DFT results

At the r²SCAN+SOC level, Pt (Fm-3m) shows an electronic DOS in a window of about ±0.4 eV centered on the Fermi energy of 1.405 states/eV per atom.

At the rev-vdW-DF2 level, monoclinic Bi2Ge2S2Te3 (Cm, No. 8) (remark: doubtful) shows an electron band mass of 0.22 mₑ.